| Formula | Case | Theory | Remark | Effective correlation energy U (charge +1) [eV] |
|---|---|---|---|---|
| C on Si's site near the interface of nitrided SiO2 on the polar faces of 4H-SiC | 1.9 Å into the amorphous SiO2 from interface 2, the C face, (000-1), of 4H-SiC against nitrided SiO2, at a site bonded to 4 O | HISS | one site in one model; the same calculation in HSE06 missed its lab check | 0.66 |